Computed values

Crystal & Space group & Case & Theory & Remark & Result \\
\hline
ZrSn3Se8 & P-3m1 & sheet, 1 layer & LDA & doubtful: the gap is so narrow that the bands may be crossed or inverted & computed smallest direct gap 0.105 eV \\
AlGa7As4Sb4 & P3m1, No. 156 & - & LDA & - & mean atomic volume 25.1 A^3/atom \\
Fe2CoNi & Pmmm, No. 47 & (110)-oriented surface, 6.2 Å thick layer & PBEsol & doubtful: it includes the strain energy of another functional's geometry & E_surf 2.73 J/m^2 \\
Mo5As4 & I4/m, No. 87 & (110)-oriented surface, 6.8 Å thick layer & PET-OMAD-S (machine-learned potential) & - & E_surf 1.15 J/m^2 \\